First-principles data

formula, symmetry, functional, result
Na2Sb5O3(SCN)2F9, "P-1, triclinic", r²SCAN, electronic band gap at the r2SCAN level without SOC 3.43 eV
InSnMoO6, "P42nm, tetragonal", r²SCAN+U, ⟨V_Bader⟩(In) 11.4 Å³; ⟨V_Bader⟩(Sn) 10.1 Å³; ⟨V_Bader⟩(Mo) 9.5 Å³; ⟨V_Bader⟩(O) 12.9 Å³
ordered K1.5Na0.5ZnSn, "Pm, monoclinic", r²SCAN, E_hull 21 meV atom⁻¹; cohesion energy 1.86 eV atom⁻¹; D_calc 3.17 g/cm3; formation enthalpy with spin-orbit coupling -0.228 eV atom⁻¹
GeTaF7, "P21/m, monoclinic", HSE06, calculated band-gap energy 5.87 eV
Zr4IrPd3, "Pm, monoclinic", r²SCAN, stiffness coefficient c44 60.1 GPa; stiffness coefficient c55 27.8 GPa; stiffness coefficient c66 60.0 GPa; stiffness coefficient c15 -2.2 GPa; stiffness coefficient c25 -1.1 GPa; stiffness coefficient c35 -1.7 GPa
Cs3Tl3PbBr8, "R-3m, rhombohedral", r²SCAN+rVV10, calculated min. direct gap (incl. SOC) 3.17 eV
KGd2AgS4, "Cmcm, orthorhombic", r²SCAN, Ag–S nearest-neighbor distance 2.50 Å; Gd–S nearest-neighbor distance 2.77 Å; K–S nearest-neighbor distance 3.10 Å
ordered Ba1.5Sr0.5Pt, "C2/m, monoclinic", r²SCAN+rVV10, electronic density of states at the Fermi level N(EF) 0.42 per eV per atom